Ca2Ru2O7 (space group Fd-3m) by DFT (r2SCAN) -> formation energy from the elements -1.97 eV per atom
MnCoGa (space group I4mm) by r2SCAN, from the Fermi surface -> mean plasma energy ħω_p 5.82 eV
NaSi2N3 (space group Cmc21) by r2SCAN with independent particles and G0W0's gap -> Abbe number 57.1, variation of the optical absorption onset with polarisation 0.14 eV, high-frequency dielectric constant ε_∞ in the independent-particle approximation 3.54, theoretical maximum solar cell efficiency for a film 500 nm thick 0.0 %, absorption coefficient at 589 nm 0.00 per μm
Pb₃CdSe₄ (space group R-3m) by HSE06 with spin-orbit coupling -> E_inv (HSE06, negative for inverted bands) 0.47 eV, SOC-included electronic gap at the HSE06 level 0.47 eV
SnV₆O₁₂ (space group R-3) by DFT (r2SCAN) -> volume per atom 10.0 Å3/atom
ordered Mg₀.₅Zn₀.₅Ga (space group P4/mmm) by DFT (r2SCAN) -> formation energy from the elements -0.04 eV per atom
TiPtZn2 (space group Fm-3m) by DFT (r2SCAN) -> volume per atom 14.4 Å3/atom
LaPdIn₅ (space group P4/mmm), (113) surface plane by r2SCAN+rVV10 -> WF 3.86 eV
CuSbS (space group Pnma) by DFT (r2SCAN) (remark: without scattering by electrons) -> lattice thermal conductivity κ_a at room temperature from r2SCAN BTE calculations 3.56 W/m-K, b-axis lattice thermal conductivity at room temperature from the Boltzmann transport equation with r2SCAN 6.13 W/m-K, κ_ph ∥ c (300 K, BTE, r2SCAN) 3.29 W/m-K, isotopically pure average lattice thermal conductivity at room temperature (r2SCAN, BTE) 4.35 W/m-K, largest principal value of the r2SCAN BTE lattice thermal conductivity tensor at room temperature 6.13 W/m-K
Co2FeO4 (space group Imma), temperature: 300, grain: 50, mass of: O, mass: 51.0 by Boltzmann equation in r2SCAN+U, with O's mass set to 51 (remark: without scattering by spins) -> κ_lat,b(300 K) from r²SCAN+U BTE calculations with the mass of one atomic species changed 20.36 W/m-K, κ_L along c at room temperature (r2SCAN+U BTE, modified mass for one element) 18.86 W/m-K, average lattice thermal conductivity for a grain size of 50 nm at room temperature (BTE, r2SCAN+U, atomic mass of one element changed) 8.76 W/m-K
SnVO₄ (space group I4₁md) by DFT (r2SCAN) -> largest local moment 0.82 Bohr magnetons, μ_0M_s 0.00 T, FM stabilisation energy against the most favourable competing order -2 meV per magnetic atom
MnTa₂S₄ (space group P-3m1) by Meep, on r2SCAN+rVV10 -> wire-grid polarizer extinction ratio at 365 nm 26.9 dB, wire-grid transmission for the passed polarisation at 365 nm 66 %